{"compound": "mercury cadmium sulfide (HgCd2S3)", "space_group": "Cmc21", "system": "antisite S on the Cd sublattice", "method": "r2SCAN+rVV10 with HSE06 band edges", "remark": "further charges may be stable", "no. of unpaired electrons for defect charge +2": 0.00, "no. of unpaired electrons for defect charge +1": 1, "no. of unpaired electrons for defect charge 0": 0.00}
{"compound": "calcium gallium phosphide (Ca3Ga2P4)", "space_group": "C2/c", "system": "antisite Ga on the P sublattice, site 8f at 0.11 0.33 0.48", "method": "r2SCAN with HSE06 band edges", "no. of unpaired electrons for defect charge +2": 0.00, "no. of unpaired electrons for defect charge +1": 1, "no. of unpaired electrons for defect charge 0": 0.00, "no. of unpaired electrons for defect charge -1": 1, "no. of unpaired electrons for defect charge -2": 0.00}
{"compound": "cubic Rb2TiF6", "space_group": "Fm-3m", "system": "(111) surface, ending in Rb over 3 F", "method": "r2SCAN", "calculated band gap at the surface [eV]": 5.65}
{"compound": "Cu2InAlSe3S(01-1) surface", "space_group": "P1", "system": "top layer Se, then Al, from the bulk band edges", "method": "HSE06", "conduction band minimum below the vacuum level [eV]": 4.21}
{"compound": "FeS6F2(011) surface", "space_group": "P-1", "system": "top layer S, then S and F", "method": "r2SCAN+rVV10", "average surface stress (f_xx + f_yy)/2 (positive in tension) [N/m]": 0.0}
{"compound": "K2Cu3(SeO3)4", "space_group": "P-1", "system": "(010) surface, ending in K over O, from the bulk band edges", "method": "r2SCAN", "conduction band minimum below the vacuum level [eV]": 3.87}
{"compound": "SrGe2F6(001) surface", "space_group": "C2/m", "system": "top layer Ge, then F, from the bulk band edges", "method": "r2SCAN+rVV10", "VBM depth below vacuum [eV]": 6.55}
{"compound": "monoclinic ZrO2", "space_group": "P21/c", "system": "Sc on Zr's site next to Y on Zr's site", "method": "r2SCAN", "remark": "the host may rearrange around Sc_Zr–Y_Zr(0)", "metastable transition level ε(0/1-) measured from the VBM [eV]": 0.83}